Calculated properties

Formula; Case; Method; Remark; Result
gaseous InCl2(OMe); name: dichloro(methoxo)indium; G0W0@ωB97X-D3(BJ)//ωB97X-D3(BJ); not checked against measurements; "binding energy of the occupied level numbered 14 from the HOMO, degenerate sets counted once 26.4 eV; binding energy of the occupied level numbered 15 from the HOMO, degenerate sets counted once 26.5 eV; binding energy of the occupied level numbered 16 from the HOMO, degenerate sets counted once 30.6 eV"
gaseous Al(OAc)3; name: tris(acetato)aluminium; G0W0@ωB97X-D3(BJ)//ωB97X-D3(BJ); not checked against measurements; "binding energy of the occupied level numbered 14 from the HOMO, degenerate sets counted once 19.3 eV; binding energy of the occupied level numbered 15 from the HOMO, degenerate sets counted once 24.6 eV; binding energy of the occupied level numbered 16 from the HOMO, degenerate sets counted once 30.5 eV; binding energy of the occupied level numbered 17 from the HOMO, degenerate sets counted once 34.0 eV"
gaseous SnCl2(C2H4); name: dichloro(ethylene)tin; G0W0@ωB97X-D3(BJ)//ωB97X-D3(BJ); not checked against measurements; binding energy of the occupied level numbered 14 from the HOMO, degenerate sets counted once 25.5 eV
gaseous SnMe3(OSiMe3); name: trimethyl(trimethylsiloxo)tin; G0W0@ωB97X-D3(BJ)//ωB97X-D3(BJ); not checked against measurements; binding energy of the occupied level numbered 14 from the HOMO, degenerate sets counted once 28.6 eV
gaseous GaMe2(StBu); name: (tert-butanethiolato)dimethylgallium; G0W0@ωB97X-D3(BJ)//ωB97X-D3(BJ); not checked against measurements; "binding energy of the occupied level numbered 14 from the HOMO, degenerate sets counted once 25.6 eV; binding energy of the occupied level numbered 15 from the HOMO, degenerate sets counted once 25.8 eV"
gaseous TeCl(OiPr); name: chloro(isopropoxo)tellurium; G0W0@ωB97X-D3(BJ)//ωB97X-D3(BJ); not checked against measurements; "binding energy of the occupied level numbered 14 from the HOMO, degenerate sets counted once 20.2 eV; binding energy of the occupied level numbered 15 from the HOMO, degenerate sets counted once 22.7 eV; binding energy of the occupied level numbered 16 from the HOMO, degenerate sets counted once 24.8 eV; binding energy of the occupied level numbered 17 from the HOMO, degenerate sets counted once 25.1 eV; binding energy of the occupied level numbered 18 from the HOMO, degenerate sets counted once 30.9 eV"
gaseous SnF4(PMe3); name: tetrafluoro(trimethylphosphine)tin; G0W0@ωB97X-D3(BJ)//ωB97X-D3(BJ); not checked against measurements; "binding energy of the occupied level numbered 14 from the HOMO, degenerate sets counted once 24.0 eV; binding energy of the occupied level numbered 15 from the HOMO, degenerate sets counted once 25.9 eV; binding energy of the occupied level numbered 16 from the HOMO, degenerate sets counted once 34.8 eV; binding energy of the occupied level numbered 17 from the HOMO, degenerate sets counted once 35.4 eV"
gaseous InMe2(OiPr); name: isopropoxodimethylindium; G0W0@ωB97X-D3(BJ)//ωB97X-D3(BJ); not checked against measurements; "binding energy of the occupied level numbered 14 from the HOMO, degenerate sets counted once 23.4 eV; binding energy of the occupied level numbered 15 from the HOMO, degenerate sets counted once 24.1 eV; binding energy of the occupied level numbered 16 from the HOMO, degenerate sets counted once 24.2 eV; binding energy of the occupied level numbered 17 from the HOMO, degenerate sets counted once 24.4 eV; binding energy of the occupied level numbered 18 from the HOMO, degenerate sets counted once 29.2 eV"
gaseous InCl2(SMe); name: dichloro(methanethiolato)indium; G0W0@ωB97X-D3(BJ)//ωB97X-D3(BJ); not checked against measurements; binding energy of the occupied level numbered 14 from the HOMO, degenerate sets counted once 26.2 eV
gaseous TeMe(OtBu); name: (tert-butoxo)(methyl)tellurium; G0W0@ωB97X-D3(BJ)//ωB97X-D3(BJ); not checked against measurements; "binding energy of the occupied level numbered 14 from the HOMO, degenerate sets counted once 22.4 eV; binding energy of the occupied level numbered 15 from the HOMO, degenerate sets counted once 23.0 eV; binding energy of the occupied level numbered 16 from the HOMO, degenerate sets counted once 24.9 eV; binding energy of the occupied level numbered 17 from the HOMO, degenerate sets counted once 30.2 eV"
gaseous InCl2(OPh); name: dichloro(phenoxo)indium; G0W0@ωB97X-D3(BJ)//ωB97X-D3(BJ); not checked against measurements; "binding energy of the occupied level numbered 14 from the HOMO, degenerate sets counted once 17.4 eV; binding energy of the occupied level numbered 15 from the HOMO, degenerate sets counted once 19.4 eV; binding energy of the occupied level numbered 16 from the HOMO, degenerate sets counted once 20.0 eV; binding energy of the occupied level numbered 17 from the HOMO, degenerate sets counted once 23.1 eV; binding energy of the occupied level numbered 18 from the HOMO, degenerate sets counted once 23.7 eV; binding energy of the occupied level numbered 19 from the HOMO, degenerate sets counted once 24.6 eV"
gaseous Al(CH2SiMe3)Cl2; name: dichloro(trimethylsilylmethyl)aluminium; G0W0@ωB97X-D3(BJ)//ωB97X-D3(BJ); not checked against measurements; "binding energy of the occupied level numbered 14 from the HOMO, degenerate sets counted once 21.7 eV; binding energy of the occupied level numbered 15 from the HOMO, degenerate sets counted once 22.3 eV; binding energy of the occupied level numbered 16 from the HOMO, degenerate sets counted once 23.4 eV; binding energy of the occupied level numbered 17 from the HOMO, degenerate sets counted once 24.8 eV"
gaseous BMe2(CH2tBu); name: dimethyl(neopentyl)borane; G0W0@ωB97X-D3(BJ)//ωB97X-D3(BJ); not checked against measurements; "binding energy of the occupied level numbered 14 from the HOMO, degenerate sets counted once 21.8 eV; binding energy of the occupied level numbered 15 from the HOMO, degenerate sets counted once 22.2 eV; binding energy of the occupied level numbered 16 from the HOMO, degenerate sets counted once 23.1 eV; binding energy of the occupied level numbered 17 from the HOMO, degenerate sets counted once 25.6 eV"